Simulation summary

Crystal & Symmetry & System & Functional & Calculated widest gap near the Fermi level [eV] & Calculated gap between filled and empty levels [eV] & measured \\
\hline
Hg1 Se1 Te1 Zn1 & P-4m2 & - & evGW0@r²SCAN & 0.611 & 0.611 & - \\
Al2 Cu1 Li1 Se4 & I-42m & cadmium-for-aluminum substitution, 1 out of 8 & WC & 1.286 & 0.000 & - \\
Al1 O6 Sc2 Y1 & R3 & silicon-for-aluminum substitution, 1 out of 4 & r2SCAN & 4.844 & 0.000 & - \\
Ba1 Cr1 O4 & I4$_{1}$/amd & - & HSE06 & 3.846 & 3.846 & Ba1 Cr1 O4 (Pnma): band gap 2.63 eV \\